DFT results

NbMo2 (space group Fmmm) by r2SCAN (remark: +3.76 eV and +2.97 eV on other faces) => adsorption energy of C less that of O by r2SCAN 3.45 eV